Calculated properties

| compound | space group | theory | remark | mean electron mass [m_e] |
|---|---|---|---|---|
| BaHOI | P6_3mc | optB88-vdW | - | 0.34 |
| Hf4N4AtBr3 | Fmm2 | r2SCAN+D3(BJ) | - | 0.48 |
| Hg3TeS2 | C2 | DFT-PBEsol | - | 0.57 |
| Al2TeSe4 | I4/m | MS2 | - | 0.73 |
| ZnCs2O2 | Ibam | DFT-PBEsol | - | 0.31 |
| InCsO2 | R3m | DFT-PBEsol | - | 0.29 |
| Na2GeCl4 | Cmmm | HISS | doubtful | 0.70 |
| Ca4P2HI | R-3m | DFT (LDA) | - | 0.59 |
| GaTlCdSe2Te2 | C2 | DFT-r2SCAN | doubtful | 0.13 |
| Be4Na4As3P | I4mm | DFT-PBEsol | doubtful | 0.48 |
| Zn4KP2As | P4/mmm | MVS | doubtful | 0.40 |
| ZnY2BaSe5 | I4/mcm | DFT-PBEsol | - | 0.37 |
| GaAl3S4Te2 | Cm | MS1 | - | 0.43 |
| CdScAsSe | R3m | mBEEF | - | 0.24 |
| CaZnOTe | P63mc | PBEsol+U | - | 0.25 |
| NbCsCl6 | R-3m | SCAN+rVV10 | - | 1.04 |